Formula	Symmetry	Theory	Result
C$_7$H$_5$NO$_5$Pb	P2$_1$/c	r2SCAN+rVV10	elastic constant (C46) 2.1 GPa
Mg-Ti-Ta compound MgTi$_2$Ta	P4/mmm	DFT-r2SCAN	interband ε2 (3 eV) 13; interband ε2 (5 eV) 7.8
Tl$_3$Th$_2$PuTe$_6$ (thallium thorium plutonium telluride)	C2/m	r2SCAN+rVV10	states at the Fermi level per eV per atom of its element (Te 5s) 0.005; states at the Fermi level per eV per atom of its element (Te 5p) 0.071
CaYRhPd	P4mm	DFT-r2SCAN	permittivity at 633 nm (ε1) -8.8; permittivity at 633 nm (ε2) 10
W3Mn	Pm-3n	DFT-r2SCAN	states at the Fermi level per eV per atom of its element (W 5d) 0.59; states at the Fermi level per eV per atom of its element (Mn 3d) 0.75
Sc$_2$Mn$_3$Si (scandium manganese silicide)	P6$_3$/mmc	DFT-r2SCAN	reflectance (450 nm) 49 %; reflectance (550 nm) 50 %; reflectance (633 nm) 53 %; reflectance (650 nm) 54 %
TlCeCu2Cl8	Cmmm	r2SCAN+U	net magnetic moment 0.0 μB/atom
SrLaAuSe2S	Cmcm	DFT-HSE06	calculated least direct gap 2.09 eV; calculated band gap with spin-orbit coupling 2.03 eV; calculated least direct gap with spin-orbit coupling 2.03 eV